Compound & Space group & Method & Result \\
\hline
RuIrGaGe & F-43m & r2SCAN & average Bader volume of Ru 15.3 Å³; average Bader volume of Ir 17.9 Å³; average Bader volume of Ga 10.2 Å³; average Bader volume of Ge 11.7 Å³ \\
ZrSiS & P4/nmm, No. 129 & r2SCAN & average Bader volume of Zr 12.9 Å³; average Bader volume of Si 17.5 Å³; average Bader volume of S 20.9 Å³ \\
SrCuZnGe2 & I-4m2 & r2SCAN & average Bader volume of Sr 18.2 Å³; average Bader volume of Cu 16.1 Å³; average Bader volume of Zn 15.7 Å³; average Bader volume of Ge 22.9 Å³ \\
Sc2Ra2O5 & Pbam, No. 55 & r2SCAN & average Bader volume of Ra 26.4 Å³; average Bader volume of Sc 9.5 Å³; average Bader volume of O 15.2 Å³ \\
MnS2 & P2_1/m, No. 11 & r2SCAN+rVV10 & average Bader volume of Mn 8.8 Å³; average Bader volume of S 23.3 Å³ \\
UAg2K2S4 & C2/m, No. 12 & r2SCAN & average Bader volume of K 20.8 Å³; average Bader volume of Ag 19.3 Å³; average Bader volume of U 19.8 Å³; average Bader volume of S 29.5 Å³ \\
Ag4Te2S & C2/m, No. 12 & r2SCAN & average Bader volume of Ag 19.5 Å³; average Bader volume of Te 31.2 Å³; average Bader volume of S 22.7 Å³ \\
RuCa7N6 & Pbcn, No. 60 & r2SCAN & average Bader volume of Ca 13.5 Å³; average Bader volume of Ru 14.2 Å³; average Bader volume of N 19.2 Å³ \\
Ga3La2Si2 & C2/m, No. 12 & r2SCAN & average Bader volume of La 22.5 Å³; average Bader volume of Ga 21.4 Å³; average Bader volume of Si 22.2 Å³ \\
LaNiIrGe2 & I-4m2 & r2SCAN & average Bader volume of La 20.9 Å³; average Bader volume of Ni 13.6 Å³; average Bader volume of Ir 21.7 Å³; average Bader volume of Ge 17.4 Å³ \\
RuNa2O4 & P2_1/c, No. 14 & r2SCAN & average Bader volume of Na 8.4 Å³; average Bader volume of Ru 10.6 Å³; average Bader volume of O 15.2 Å³ \\
Sn6Mg5Ca & Immm, No. 71 & r2SCAN & average Bader volume of Ca 14.4 Å³; average Bader volume of Mg 8.2 Å³; average Bader volume of Sn 39.1 Å³ \\
In3MgLa3 & C2/m, No. 12 & r2SCAN & average Bader volume of La 28.3 Å³; average Bader volume of Mg 9.9 Å³; average Bader volume of In 41.3 Å³ \\
La2HfZrP4 & P2/m & r2SCAN & average Bader volume of La 21.4 Å³; average Bader volume of Hf 14.1 Å³; average Bader volume of Zr 14.2 Å³; average Bader volume of P 26.8 Å³ \\
Mg2Ca3 & P4/mbm, No. 127 & r2SCAN & average Bader volume of Ca 21.1 Å³; average Bader volume of Mg 55.7 Å³ \\
Gd4Si2O7S3 & I4_1/amd, No. 141 & r2SCAN & average Bader volume of Gd 15.0 Å³; average Bader volume of Si 2.8 Å³; average Bader volume of O 13.4 Å³; average Bader volume of S 26.8 Å³ \\
RuMg2Na3O6 & C2/m, No. 12 & r2SCAN & average Bader volume of Na 7.6 Å³; average Bader volume of Mg 4.6 Å³; average Bader volume of Ru 10.0 Å³; average Bader volume of O 14.3 Å³ \\
ZrFePt2 & P4/mmm & r2SCAN & average Bader volume of Zr 11.9 Å³; average Bader volume of Fe 11.9 Å³; average Bader volume of Pt 19.4 Å³ \\
SbOF & Pnma, No. 62 & r2SCAN+rVV10 & average Bader volume of Sb 18.3 Å³; average Bader volume of O 11.6 Å³; average Bader volume of F 13.3 Å³ \\
Gd4CaON4 & I4/m, No. 87 & r2SCAN & average Bader volume of Ca 12.0 Å³; average Bader volume of Gd 15.2 Å³; average Bader volume of O 14.9 Å³; average Bader volume of N 16.1 Å³ \\
KSiF5 & Imm2, No. 44 & r2SCAN & average Bader volume of K 20.4 Å³; average Bader volume of Si 2.5 Å³; average Bader volume of F 16.5 Å³ \\
NiCsCl3 & P6_3/mmc, No. 194 & r2SCAN+U+rVV10 & average Bader volume of Cs 35.6 Å³; average Bader volume of Ni 9.9 Å³; average Bader volume of Cl 28.0 Å³ \\
SrCl2F8 & I422 & r2SCAN & average Bader volume of Sr 16.8 Å³; average Bader volume of Cl 13.7 Å³; average Bader volume of F 15.1 Å³ \\
Rh12Sc2Si7 & P-3, No. 147 & r2SCAN & average Bader volume of Sc 11.2 Å³; average Bader volume of Rh 17.2 Å³; average Bader volume of Si 10.4 Å³ \\
Mg2Y3La & P4/mmm, No. 123 & r2SCAN & average Bader volume of La 37.3 Å³; average Bader volume of Y 27.5 Å³; average Bader volume of Mg 31.2 Å³ \\
Pd9Mg2Sb & P4/mmm, No. 123 & r2SCAN & average Bader volume of Mg 5.4 Å³; average Bader volume of Pd 17.7 Å³; average Bader volume of Sb 16.6 Å³ \\
HfNb3Al2C2 & P3m1 & r2SCAN & average Bader volume of Hf 13.8 Å³; average Bader volume of Nb 14.8 Å³; average Bader volume of Al 19.2 Å³; average Bader volume of C 11.6 Å³ \\
MoAcO4 & I4_1/a, No. 88 & r2SCAN+U & average Bader volume of Ac 20.7 Å³; average Bader volume of Mo 11.7 Å³; average Bader volume of O 14.9 Å³ \\
HgFrF5 & Imma, No. 74 & r2SCAN & average Bader volume of Fr 39.9 Å³; average Bader volume of Hg 14.3 Å³; average Bader volume of F 16.9 Å³ \\
AuAc4NaO8 & Cmmm, No. 65 & r2SCAN & average Bader volume of Na 8.7 Å³; average Bader volume of Au 18.9 Å³; average Bader volume of Ac 21.7 Å³; average Bader volume of O 14.8 Å³ \\
Ta5Fe3 & P63/mcm & r2SCAN & average Bader volume of Ta 15.6 Å³; average Bader volume of Fe 15.2 Å³ \\
Cs2NpI2Br4 & I4/mmm & r2SCAN+U & average Bader volume of Cs 42.1 Å³; average Bader volume of Np 19.9 Å³; average Bader volume of I 52.1 Å³; average Bader volume of Br 42.7 Å³ \\